Computed values

Calculations on an N atom (bonded to 2 C and Sn; N-C 1.44 Å, N-Sn 2.02 Å) of intact adsorbed Sn(NMe2)4 on clean TiN(100) (θ = 0.86 nm⁻²) with r2SCAN on r2SCAN+rVV10 geometries (remark: at best metastable, as a reacted form is lower; the hole is probably overscreened in this small cell; a charge-transfer final state, so the main line may lie higher) yield a Bader charge of N (with the core hole, counting its charge) of -1.19 e and an adsorbate's gain of Bader electrons with the core hole (which overstates the charge transfer) of 0.90. With r²SCAN, we obtain for Ca on Ga's site next to Si on Ga's site in wurtzite GaN (space group P63mc) (charge 0) a Bader charge of N (one atom 3.5 Å from the defect's centre) of -1.62 e, a Bader charge of N (one atom 3.7 Å from the defect's centre) of -1.67 e, a Bader charge of Ga (one atom 4.1 Å from the defect's centre) of 1.62 e, a Bader charge of Ga (mean over 3 atoms 4.2 Å from the defect's centre) of 1.61 e and a Bader charge of Ga (one atom 4.8 Å from the defect's centre) of 1.61 e. Calculations on an N atom (bonded to 2 C and Si, and to Cu of the surface) of intact adsorbed SiMe2(NMe2)2 on clean Cu2O(111) (θ = 0.81 nm⁻²) with r2SCAN on r2SCAN+rVV10 geometries (remark: another termination may be more stable; the surface is metastable, as it has a lower form) yield a Bader charge of N (ground state) of -1.40 e, a Bader charge of N (with the core hole, counting its charge) of -1.28 e and an adsorbate's gain of Bader electrons with the core hole (which overstates the charge transfer) of 0.24. With r²SCAN, we obtain for a pair made of N incorporated on the O sublattice and Zr incorporated on the Al sublattice (NO–ZrAl) in corundum (Al2O3) (charge 0, atom: N with 3 Al at 1.84 to 1.94 Å and 1 Zr at 1.91 Å, part of the defect) a Bader charge of N (ground state) of -2.03 e. With r²SCAN, we obtain for a pair made of Li incorporated on the Al sublattice and Sc incorporated on the Al sublattice (LiAl–ScAl) in wurtzite AlN (net charge -2 e) a Bader charge of N (one atom 3.4 Å from the defect's centre) of -2.29 e, a Bader charge of Al (one atom 3.7 Å from the defect's centre) of 2.39 e, a Bader charge of Al (mean over 2 atoms 4.0 Å from the defect's centre) of 2.40 e and a Bader charge of Al (mean over 2 atoms 4.3 Å from the defect's centre) of 2.39 e. With r²SCAN, we obtain for a pair made of Si incorporated on the B sublattice and Si incorporated on the B sublattice (SiB–SiB) in hexagonal BN (at the measured lattice, charge 0, atom: N with 1 B at 1.43 Å and 2 Si at 1.64 to 1.75 Å, 1.6 Å from the defect) a Bader charge of N (ground state) of -2.29 e and a change in the Bader charge of N (from the perfect crystal) of -0.07 e. Calculations on a surface N atom (bonded to 3 Si, and to Al of the adsorbate; 1.5 Å below the adsorbate-free surface's top heavy atom) beside the adsorbed product of the step AlMe2(OiPr) → AlMe(OiPr)* + Me* on clean β-Si3N4(0001) surface (θ = 0.67 nm⁻²) with r2SCAN on r2SCAN+rVV10 geometries (remark: the surface is metastable, as it has a lower form; the product may have lower forms) yield a Bader charge of N (ground state) of -2.33 e and a Bader charge of N (with the core hole, counting its charge) of -1.75 e. With r2SCAN on r2SCAN+rVV10 geometries, we obtain for an N atom (bonded to 2 C and Sn, and to Mg of the surface; one of 3 alike) of intact adsorbed Sn(NMe2)4 on clean MgO(100) (θ = 0.71 nm⁻²) a Bader charge of N (ground state) of -1.25 e, a Bader charge of N (with the core hole, counting its charge) of -1.21 e, an adsorbate's gain of Bader electrons with the core hole (which overstates the charge transfer) of 0.16 and a range of the initial-state N 1s shifts over the like atoms (highest less lowest) of 0.17 eV. Calculations on an N atom (bonded to 2 H and C, and to Hf of the surface; donating an H bond to O) of intact adsorbed aniline on hydroxylated monoclinic HfO2(001), with 7.6 bridging OH per nm² (coverage 0.95 per nm²) with r2SCAN on r2SCAN+rVV10 geometries yield a Bader charge of N (ground state) of -1.35 e, a Bader charge of N (with the core hole, counting its charge) of -1.32 e and an adsorbate's gain of Bader electrons with the core hole (which overstates the charge transfer) of 0.16. Calculations on an N atom (bonded to 2 H, and to 2 Cu of the surface) of intact adsorbed NH2 on adsorbate-free Cu (100) facet (θ = 0.99 nm⁻²) with r2SCAN on r2SCAN+rVV10 geometries yield a Bader charge of N (ground state) of -1.25 e, a Bader charge of N (with the core hole, counting its charge) of -1.22 e and an adsorbate's gain of Bader electrons with the core hole (which overstates the charge transfer) of 0.53. With r2SCAN on r2SCAN+rVV10 geometries, we obtain for an N atom (bonded to O and Co) of intact adsorbed Co(CO)3(NO) on (2×2)-O/Ru(0001) (0.25 ML, hcp hollow) (θ = 0.99 nm⁻²) a Bader charge of N (ground state) of 0.29 e, a Bader charge of N (with the core hole, counting its charge) of -0.30 e and an adsorbate's gain of Bader electrons with the core hole (which overstates the charge transfer) of 1.00. With r2SCAN on r2SCAN+rVV10 geometries, we obtain for an N atom (bonded to H and 2 C, and to Mo of the surface) of intact adsorbed HNEtMe on adsorbate-free Mo (110) facet (θ = 0.89 nm⁻²) a Bader charge of N (ground state) of -1.19 e, a Bader charge of N (with the core hole, counting its charge) of -1.24 e and an adsorbate's gain of Bader electrons with the core hole (which overstates the charge transfer) of 0.44. With r2SCAN on r2SCAN+rVV10 geometries, we obtain for an N atom (in C8H19MoN2S; bonded to C and Mo; one of 2 alike) of the adsorbed product of the step O-Mo(NtBu)2(NMe2)* + H2S → O-Mo(NtBu)2(SH)* + HNMe2 (earlier: Mo(NtBu)2(NMe2)2 binds at O-H and loses NMe2 as HNMe2) on α-cristobalite SiO2(101) with 4.9 single silanols per nm² (coverage 0.61 per nm²) (remark: the product may have lower forms) a Bader charge of N (ground state) of -1.11 e, a Bader charge of N (with the core hole, counting its charge) of -1.04 e, an adsorbate's gain of Bader electrons with the core hole (which overstates the charge transfer) of 0.16 and a range of the initial-state N 1s shifts over the like atoms (highest less lowest) of 0.18 eV. With r2SCAN on r2SCAN+rVV10 geometries, we obtain for an N atom (bonded to 2 C and Si, and to Al of the surface) of intact adsorbed SiMe2(NMe2)2 on bare Al(111) (coverage 0.91 per nm²) (remark: the hole is probably overscreened in this small cell) a Bader charge of N (with the core hole, counting its charge) of -1.36 e and an adsorbate's gain of Bader electrons with the core hole (which overstates the charge transfer) of 0.33. With r2SCAN on r2SCAN+rVV10 geometries, we obtain for an N atom (in H3N2; bonded to 2 H and N, and to Pd of the surface) of the adsorbed product of the step N2H4 → NHNH2* + H* (N2H4 dissociates at a bond to H) on adsorbate-free Pd (111) facet (θ = 0.95 nm⁻²) (remark: the product may have lower forms) a Bader charge of N (ground state) of -0.78 e, a Bader charge of N (with the core hole, counting its charge) of -0.98 e and an adsorbate's gain of Bader electrons with the core hole (which overstates the charge transfer) of 0.69. Calculations on an N atom (bonded to 4 Ti at 1.95 to 2.04 Å; 2.8 Å from the defect's centre; in the electrode's outer plane) at interstitial O (1.8 Å into the amorphous Ta2O5 from the electrode's outer plane) in a stack of amorphous Ta2O5 between TiN(001) electrodes with 5.2 more O per nm² with r²SCAN (remark: one small model of the interface; includes a wider rearrangement of the stack; atoms move off their sites) yield a Bader charge of N (ground state) of -1.51 e.